r²SCAN predicts that ordered Cs0.5K0.5TlF2 (#10) has a valence-band separation E_v1 − E_v2 of 0.77 eV. r²SCAN gives WAcTmO6 (#149) a valence-band separation E_v1 − E_v2 of 0.24 eV. r2SCAN+rVV10 predicts that C16H28Cl2N4PdS2 (#2) has a valence-band separation E_v1 − E_v2 of 0.00 eV. r²SCAN predicts that TaSr2O3N (#71) has a valence-band separation E_v1 − E_v2 of 0.89 eV. r2SCAN+rVV10 predicts that C6H12N2O8 (#14) has a valence-band separation E_v1 − E_v2 of 0.00 eV. r2SCAN+rVV10 gives C10H11NO2S (P-1) a valence-band separation E_v1 − E_v2 of 0.07 eV. r²SCAN predicts that AgSrPoF (#129) has a valence-band separation E_v1 − E_v2 of 0.00 eV. r2SCAN+rVV10 predicts that C23H14Br2O (#2) has a valence-band separation E_v1 − E_v2 of 0.05 eV. r2SCAN+rVV10 predicts that C7H8O3S (#19) has a valence-band separation E_v1 − E_v2 of 0.00 eV. r²SCAN predicts that Rb4TlY3O8 (R-3m) has a valence-band separation E_v1 − E_v2 of 0.19 eV. r²SCAN gives Ba2Si3O8 (#14) a valence-band separation E_v1 − E_v2 of 0.00 eV. r²SCAN gives MgMoO4·H2O (#2) a valence-band separation E_v1 − E_v2 of 0.00 eV. r2SCAN+rVV10 predicts that Li2NaAsBr6 (#146) has a valence-band separation E_v1 − E_v2 of 0.35 eV. r2SCAN+rVV10 predicts that Sn2SCl2 (#11) has a valence-band separation E_v1 − E_v2 of 0.63 eV. r²SCAN gives RbTiO5P (#33) a valence-band separation E_v1 − E_v2 of 0.00 eV. r2SCAN+rVV10 gives PH2F3 (#36) a valence-band separation E_v1 − E_v2 of 0.45 eV. r2SCAN+rVV10 gives C4H4N8 (#14) a valence-band separation E_v1 − E_v2 of 0.00 eV. r2SCAN+rVV10 predicts that CsCuTiSe3 (P21/m) has a valence-band separation E_v1 − E_v2 of 0.22 eV. r2SCAN+rVV10 gives olivine-type SnMg2Se4 a valence-band separation E_v1 − E_v2 of 0.00 eV. r2SCAN+rVV10 predicts that P4O6S4 (#120) has a valence-band separation E_v1 − E_v2 of 0.00 eV. r²SCAN predicts that AuTeO4 (#12) has a valence-band separation E_v1 − E_v2 of 0.73 eV. r2SCAN+rVV10 gives C12H8N6 (#14) a valence-band separation E_v1 − E_v2 of 0.00 eV. r2SCAN+rVV10 gives NaHBrCl (#8) a valence-band separation E_v1 − E_v2 of 0.04 eV. r²SCAN gives Ga2Si2O7 (#14) a valence-band separation E_v1 − E_v2 of 0.00 eV.